Q: What does r2SCAN+rVV10 give for the reaction SiHCl2* → SiHCl* + Cl* (decomposition of an adsorbed fragment; the group's Cl moves to a surface Si atom that is bonded to its site, and its Si atom bonds to a surface Si atom that is bonded to its site) at neighbouring atoms of two dimers in one row (Si-SiHCl2 and Si-H) on otherwise bare Si(001)-(2×1) (A = 2.36 nm² per surface cell) (remark: the reference surface isn't in its lowest form; the reference surface relaxed to a lower form)?
A: The R(Cl-Si) in the transition-state geometry, new bond is 2.13 Å, the R(Si-Si) in the transition-state geometry, new bond is 2.80 Å, the R(Si-Cl) in the transition-state geometry, bond broken is 2.99 Å and the lower bound on the imaginary frequency of the transition state is 99 cm⁻¹.